Simulation summary

1. Cs1 N1 O1 Ti1 (#29): r2SCAN calculated least direct gap 2.86 eV
2. K3Ag2Zr4F23 (P21/c): HSE06 calculated least direct gap 3.16 eV
3. K2ZrAs2 (Ibam): r2SCAN+rVV10 electron density of states mass 2.1 m_e, effective density of conduction states at 300 K 7.5e+19 per cm³, distance to the next conduction band 0.00 eV, hole mass 0.64 m_e, hole density of states mass 1.9 m_e, effective density of valence states at 300 K 6.6e+19 per cm³
4. K2UTiO6 (Fm-3m): r2SCAN calculated least direct gap with spin-orbit coupling 1.88 eV
5. Zn2WO4 (C2/c): r2SCAN+U shear modulus 45.2 GPa, Young's modulus 117 GPa, Poisson ratio 0.29, density 6.71 g/cm³, hydrostatic bulk modulus 82.3 GPa, universal anisotropy index 0.78
6. Mo5 Ta4 (#139): r2SCAN formation energy -0.1 eV per atom
7. As1 Ge3 Te4 Y8 (#166): r2SCAN+rVV10 shear modulus 46.3 GPa, Young's modulus 114 GPa, Poisson ratio 0.23, density 5.77 g/cm³, hydrostatic bulk modulus 69.0 GPa, universal anisotropy index 0.63
8. Au3 Ba2 Zn6 (#189): r2SCAN width of hyperbolic range 0.00 eV, mean interband ε2 from 800 to 2500 nm 45
9. Ga1 Ir3 Sc2 (#164): r2SCAN plasmonic quality −ε1/ε2 at 633 nm 0.20, sunlight absorbed by an opaque piece 42 %, daylight through a 10 nm film 28 %, width of hyperbolic range 0.00 eV, mean interband ε2 from 800 to 2500 nm 54
10. C₁₁H₇N₅ (#9): r2SCAN+rVV10 shifted to the HSE06 gap refractive index at 589 nm (nearly perpendicular to the ab plane) 1.53, refractive index at 589 nm (along b) 2.07, refractive index at 589 nm (at 3° from a) 2.30
11. Ge2 Ir1 Zr2 (#12): r2SCAN states at the Fermi level per eV per atom of its element (Zr 4d) 0.79, states at the Fermi level per eV per atom of its element (Ir 5d) 0.47, states at the Fermi level per eV per atom of its element (Ge 4s) 0.014, states at the Fermi level per eV per atom of its element (Ge 4p) 0.16
12. Rh2Pt2Zn (C2/m): r2SCAN resistivity times mean free path along worst axis 14.8 ×10⁻¹⁶ Ω m²